Simulation summary

Compound & Space group & System & Functional & Remark & Energy of formation [eV per atom] & experiment \\
\hline
Ni2Co8Pt & C2/m & - & PBEsol & - & 0.00 & - \\
YSiTe3 & No. 162 & two-dimensional crystal, 1 layer thick & r2SCAN+D3(BJ) & - & -0.84 & - \\
Zr3TaSe7Te & No. 8 & - & MACE-MPA-0 (machine-learned potential) & doubtful: it includes the strain energy of another functional's geometry & -1.13 & - \\
Zr3Re8Al & P3m1 & - & r2SCAN & - & -0.33 & - \\
Cd3Zn3S2Te4 & No. 6 & - & PET-OMAD-S (machine-learned potential) & - & -0.45 & - \\
CaNiGa4 & No. 51 & - & PET-OMat-S (machine-learned potential) & - & -0.40 & - \\
pyrite-type iridium oxide & - & - & r2SCAN & - & -0.86 & IrO2 (P42/mnm): formation enthalpy -242 kJ/mol \\
BaInTeO6 & P312 & - & LDA & doubtful: it includes the strain energy of another functional's geometry & -1.88 & - \\
LaAg2AlIn & P4/mmm & - & HSE06 & doubtful: it includes the strain energy of another functional's geometry & -0.38 & - \\
PdWP2 & P63/mmc & - & vdW-DF3-opt2 & doubtful: it includes the strain energy of another functional's geometry & -0.39 & - \\
BaSrCaRuO6 & F-43m & - & OFR2 & not the ground state & -2.29 & - \\
Mg2AuAg & Fm-3m & - & HSE06 & doubtful: it includes the strain energy of another functional's geometry & -0.43 & - \\
MoPd5 & No. 65 & - & HSE06 & doubtful: it includes the strain energy of another functional's geometry & -0.10 & - \\
Ta3TiVC5 & No. 107 & - & OFR2 & doubtful: it includes the strain energy of another functional's geometry & -0.76 & - \\
LaY3Te4O4 & C2 & - & r2SCAN+rVV10 & doubtful: it includes the strain energy of another functional's geometry & -2.57 & - \\
Fe3Co4 & No. 139 & - & MACE-MPA-0 (machine-learned potential) & - & -0.03 & - \\
Mn4CoNi15 & P4/mmm & - & PET-OMat-S (machine-learned potential) & - & -0.10 & - \\
Li2CaZrAs4 & P4mm & - & PET-OMAD-S (machine-learned potential) & - & -0.84 & - \\
LaAuS2 & No. 12 & - & HSE06 & doubtful: it includes the strain energy of another functional's geometry & -1.51 & - \\
wolframite-type magnesium molybdate & No. 13 & - & TM & doubtful: it includes the strain energy of another functional's geometry & -2.34 & MgMoO4 (C2/m): formation enthalpy -1400.1 kJ/mol (298 K) \\
In4BiSb3O8 & No. 166 & - & HSE06 & doubtful: it includes the strain energy of another functional's geometry & -1.15 & - \\
Hf4ZrSTe9 & No. 8 & two-dimensional crystal, 1 layer thick & PET-OMat-S (machine-learned potential) & doubtful: it includes the strain energy of another functional's geometry & -0.91 & - \\
Zn2HgBiI3 & No. 6 & - & LDA & doubtful: it includes the strain energy of another functional's geometry & -0.42 & - \\
HfCoSi & No. 62 & - & LDA & doubtful: it includes the strain energy of another functional's geometry & -0.92 & - \\
Ga5P3Sb2 & No. 44 & - & r2SCAN-L & doubtful: it includes the strain energy of another functional's geometry & -0.34 & - \\
Zr4NO & No. 109 & - & WC & doubtful: it includes the strain energy of another functional's geometry & -1.73 & - \\
Pt5Cu2Ga & Pbam & - & HSE06 & doubtful: it includes the strain energy of another functional's geometry & -0.39 & - \\
YFeIrSi2 & No. 119 & - & r2SCAN & - & -0.87 & - \\
Ag4Cd2Ge2SeSTe6 & No. 6 & - & LDA & doubtful: it includes the strain energy of another functional's geometry & -0.10 & - \\
Zr6AlGaP & No. 174 & - & HSE06 & - & -0.76 & - \\
Ta2NbMo3Co15Pt3 & P1 & - & r2SCAN & doubtful & -0.09 & - \\
MnAu3 & I4/mmm & - & PBEsol & - & -0.04 & - \\